DFT results

| Crystal | Symmetry | Case | Theory | Result |
|---|---|---|---|---|
| NiCe2Si3 | P-6m2, hexagonal | +3% strain along the [11-20] axis, no transverse cell relaxation | SevenNet-l3i5 (machine-learned potential) | E_strained − E_unstrained 8.758 meV/atom; σ (uniaxial, tension positive) 4.729 GPa |
| Cd2TiSnO6 | R3 | +2% biaxial strain in the (0001) plane, other dimensions held | PET-OMAD-S (machine-learned potential) | E_strained − E_unstrained 11.71 meV/atom; half-trace of the in-plane stress tensor (compression negative) 7.257 GPa |
| Ba2ZrTiO6 | Fm-3m | -0.5% uniaxial strain along [001] | PET-MAD-S 1.6 (machine-learned potential) | E_strained − E_unstrained 0.276 meV/atom; σ (uniaxial, tension positive) -1.323 GPa |
| SnMg2Br6 | - | 2D form, under an in-plane biaxial strain of +0.8% | DFT (PBEsol) | E_strained − E_unstrained 0.479 meV/atom; average in-plane stress (tensile positive) 0.279 N/m |
| SnHf4GeSi2O16 | P-4m2, tetragonal | +1.5% biaxial (001) strain at constant perpendicular cell length | PET-OMat-S+D3(BJ) (machine-learned potential) | E_strained − E_unstrained 7.091 meV/atom; half-trace of the in-plane stress tensor (compression negative) 6.258 GPa |
| ordered HfS0.25Se1.75 | Cm, monoclinic | biaxial ε∥ = -2.4%, (100) plane | PBE+D3(BJ) | E_strained − E_unstrained 13.99 meV/atom; half-trace of the in-plane stress tensor (compression negative) -3.635 GPa |
| ordered Mo5Ge1.5Si1.5 | Fmm2, orthorhombic | [100] axis strained uniaxially by -2.4% | PET-OMat-S (machine-learned potential) | E_strained − E_unstrained 9.283 meV/atom; σ (uniaxial, tension positive) -7.845 GPa |
| CaMgO2 | R-3m, rhombohedral | biaxial ε∥ = +1%, (11-20) plane | CHGNet 0.3.0 (machine-learned potential) | E_strained − E_unstrained 1.412 meV/atom; half-trace of the in-plane stress tensor (compression negative) 1.881 GPa |